Simulation summary

a single Ni adatom on Pt(111) under 3% of biaxial compression / r2SCAN+rVV10 (remark: this method missed its lab check on metal adatoms; the program warned about an electronic state) / adsorption energy relative to the free atom (negative = bound): -4.114 eV
isolated Co adatom on graphene under 3% biaxial tensile strain / r2SCAN+rVV10 (remark: this method missed its lab check on metal adatoms) / adsorption energy relative to the free atom (negative = bound): -1.035 eV
In adatom on Ru(10-10) / r2SCAN+rVV10 (remark: this method missed its lab check on metal adatoms; the slab's magnetism may be an artefact) / adsorption energy relative to the free atom (negative = bound): -4.062 eV
a single Cl adatom on Al(110) / r2SCAN+rVV10 (remark: not checked against measurements) / adsorption energy relative to the free atom (negative = bound): -4.023 eV
Au/ML-WS2 (single adatom) at 1.5% biaxial tension / PBEsol (remark: the same calculation in r2SCAN+rVV10 missed its lab check on metal adatoms) / adsorption energy relative to the free atom (negative = bound): -0.922 eV
a single Cl adatom on Ir(100) / r2SCAN+rVV10 (remark: not checked against measurements) / adsorption energy relative to the free atom (negative = bound): -3.668 eV
a single W adatom on Zn(0001) / RPBE (remark: the same calculation in r2SCAN+rVV10 missed its lab check on metal adatoms) / adsorption energy relative to the free atom (negative = bound): -3.041 eV
O adatom on Ag(110) / r2SCAN+rVV10 (remark: not checked against measurements) / adsorption energy relative to the free atom (negative = bound): -3.624 eV
isolated Sn atom adsorbed on the basal plane of single-layer 1T-PtSe2 / PBEsol (remark: the same calculation in r2SCAN+rVV10 missed its lab check on metal adatoms) / adsorption energy relative to the free atom (negative = bound): -1.983 eV
a single Re adatom on Rh(111) / PBEsol (remark: the same calculation in r2SCAN+rVV10 missed its lab check on metal adatoms) / adsorption energy relative to the free atom (negative = bound): -6.087 eV
Re adatom on Cu(111) / r2SCAN+rVV10 (remark: this method missed its lab check on metal adatoms) / adsorption energy relative to the free atom (negative = bound): -3.130 eV
a single Pt adatom on bare monoclinic ZrO2(-111) / r2SCAN+rVV10 (remark: this method missed its lab check on metal adatoms; the adatom is metastable, as it's lower once it enters or rearranges the surface) / adsorption energy relative to the free atom (negative = bound): -3.258 eV
one adsorbed W atom on a (110)-oriented Ta substrate compressed by 3% along both in-plane directions / RPBE (remark: the same calculation in r2SCAN+rVV10 missed its lab check on metal adatoms) / adsorption energy relative to the free atom (negative = bound): -6.059 eV
In adatom on Pd(100) / r2SCAN+rVV10 (remark: this method missed its lab check on metal adatoms; the slab's magnetism may be an artefact) / adsorption energy relative to the free atom (negative = bound): -4.414 eV
one adsorbed Ni atom on a (0001)-oriented Ti substrate compressed by 3% along both in-plane directions / r2SCAN+rVV10 (remark: this method missed its lab check on metal adatoms; probably depends on the cell's size; the clean slab's structure differs between functionals) / adsorption energy relative to the free atom (negative = bound): -4.562 eV
single adsorbed aluminum atom on (110)-oriented molybdenum strained 1.5% in biaxial tension / r2SCAN+rVV10 (remark: this method missed its lab check on metal adatoms) / adsorption energy relative to the free atom (negative = bound): -4.269 eV